First-principles data

Formula & Symmetry & Case & Theory & DOS near E_F (about ±0.2 eV) [states/eV per atom] \\
\hline
PtGa & - & (110) slab, about 10 Å thick, with Al for the outermost Ga & PBEsol & 0.381 \\
(10-10) rhombohedral TiVC₂ surface & No. 166 & 3.5 Å film & PBE & 0.423 \\